DFT-HSE06 run on CaTi2O4-type MgAl₂O₄, substitutional Rh impurity at the Al site, sublattice concentration 1/12 (remark: doubtful: it includes the strain energy of another functional's geometry) finished: energy of substitution = 5.8 eV
DFT (LDA) run on Ag₄Zn₅(100) surface (#139), d_slab = 8.2 Å finished: density of states N(E) averaged over approximately E_F ± 0.2 eV = 0.310 states/eV per atom
DFT (LDA) run on In₂S₃ (#55) finished: directionally averaged hole effective mass (harmonic mean) = 0.743 mₑ
EAM (force field) run on Co₄Pt₃Pd₂Ni (#123) finished: second-order elastic constant C44 = 95.20 GPa, Poisson's ratio (Voigt–Reuss–Hill average) = 0.362, longitudinal wave velocity of the polycrystalline aggregate = 4.594 km s⁻¹, isotropic aggregate V_S = 2.135 km s⁻¹, Debye characteristic temperature from elastic data = 305.2 K
DFT-HSE06 run on Y₂CoZn(110) surface (#123), d_slab = 4.8 Å (remark: doubtful: it includes the strain energy of another functional's geometry) finished: surface energy per unit area = 1.3 J/m²
r²SCAN+D4 run on Zn₇Se₂Te₅ (#8), substitutional Cl impurity at the Te site (site 5 of 5), sublattice concentration 1/15 finished: energy of substitution = 0.9 eV
DFT-r2SCAN run on Y₂Co₂Zn(100) surface (#71), d_slab = 8.1 Å finished: vacuum work function = 3.3 eV
DFT (LDA) run on TiCoGa₂, (001) thin film, ~9 Å thick, indexed on the ordered crystal's axes, outermost Ga replaced by Al finished: density of states N(E) averaged over approximately E_F ± 0.2 eV = 0.475 states/eV per atom
BEEF-vdW run on Sc₂AsSe (#123), neutral Se vacancy defect, supercell of 32 atoms finished: density of states N(E) averaged over approximately E_F ± 0.4 eV = 0.448 states/eV per atom
mBEEF run on Zr₂NiAl₈ (#123), substitutional Co impurity at the Ni site, sublattice concentration 1/4 (remark: doubtful: it includes the strain energy of another functional's geometry) finished: energy of substitution = 0.0 eV
DFT-HSE06 run on LiYS₂ (#141), neutral Y vacancy defect, supercell of 32 atoms (remark: doubtful) finished: total spin magnetic moment of the cell = 3 Bohr magnetons
DFT-HSE06 run on MgTi3C (Pm-3m) finished: density of states N(E) averaged over approximately E_F ± 0.4 eV = 0.427 states/eV per atom
r²SCAN+SOC run on Y₂Zn₆Ge₃ (#157), neutral Ge vacancy defect, pure-element reservoirs, 33-atom supercell (remark: doubtful: it includes the strain energy of another functional's geometry) finished: energy of formation = 1.5 eV
DFT-PBEsol run on Zr₅Pb₃ (#193), substitutional Hf impurity at the Zr site (8-fold site), 10% Hf-doped finished: density of states N(E) averaged over approximately E_F ± 0.4 eV = 0.718 states/eV per atom
HISS run on CsBeF₃(001) surface (#19), d_slab = 6.5 Å finished: E_vac − E_VBM = 9.5 eV
DFT-r2SCAN run on B11 TiAu, substitutional Hf impurity at the Au site, sublattice concentration 1/16 finished: energy of substitution = 1.6 eV